GGA-PBEsol gives RhPt$_{3}$ (I4/mmm, #139) an electron-phonon resistivity at 300 K of 10 μΩ cm. GGA-PBEsol predicts that Ta$_{3}$Te (Pm$\bar{3}$n, #223) has an electron-phonon resistivity at 300 K of 36 μΩ cm. GGA-PBEsol gives W2TiC3 (Cm) an electron-phonon resistivity at 300 K of 61 μΩ cm. GGA-PBEsol predicts that Sc$_{2}$Se (P$\bar{3}$m1, #164) has an electron-phonon resistivity at 300 K of 70 μΩ cm. r2SCAN meta-GGA predicts that VW (Fd$\bar{3}$m, #227) (superlattice, 2/2 stacking) has an electron-phonon resistivity at 300 K of 9 μΩ cm. GGA-PBEsol predicts that Ir$_{5}$CuAl$_{4}$ (P4/mmm, #123) (at the lattice parameters of Ni$_{5}$CuAl$_{4}$) has an electron-phonon resistivity at 300 K of 5 μΩ cm. GGA-PBEsol predicts that Y$_{4}$PNS$_{2}$ (P2/m, #10) has an electron-phonon resistivity at 300 K of 25 μΩ cm. r2SCAN meta-GGA predicts that Ag3Cu (I4/mmm) has an electron-phonon resistivity at 300 K of 2 μΩ cm. GGA-PBEsol predicts that HfV$_{3}$N$_{4}$ (Pmm2, #25) has an electron-phonon resistivity at 300 K of 57 μΩ cm. r2SCAN meta-GGA predicts that BaZnSiGe$_{2}$ (I4mm, #107) has an electron-phonon resistivity at 300 K of 18 μΩ cm. GGA-PBEsol gives ZrCu2Ga (P63/mmc) (on the lattice of ZrCu2Sn) an electron-phonon resistivity at 300 K of 50 μΩ cm. r2SCAN meta-GGA predicts that Mo$_{2}$VC$_{2}$ (R$\bar{3}$m, #166) has an electron-phonon resistivity at 300 K of 30 μΩ cm. GGA-PBEsol gives CaIrGe$_{3}$ (I4mm, #107) an electron-phonon resistivity at 300 K of 30 μΩ cm. GGA-PBEsol predicts that VMo (Imma, #74) has an electron-phonon resistivity at 300 K of 7 μΩ cm. GGA-PBEsol predicts that Ba$_{3}$La (P$\bar{6}$m2, #187) (at the lattice parameters of Ba$_{3}$Sr) has an electron-phonon resistivity at 300 K of 111 μΩ cm. GGA-PBEsol predicts that AlLaCu (P4/nmm, #129) has an electron-phonon resistivity at 300 K of 45 μΩ cm.